DFT results

Crystal, Case, Theory, Remark, "Niobium dissolution energy (monoclinic NbON in, monoclinic ZrO2 out) [eV per Nb]", "Δ(E_vac,near − E_vac,far) on doping (faces near to and far from the dopants) [eV]"
unsupported 6-cation-layer ZrO2 (001) slab cleaved from the monoclinic P21/c phase, "2×1 cell, bare, Nb–N codoped (1 Nb for Zr, 1 N for O) per 54 Å² cell, dopants in the second cation layer", r2SCAN+rVV10, not checked against measurements, 0.383, 0.15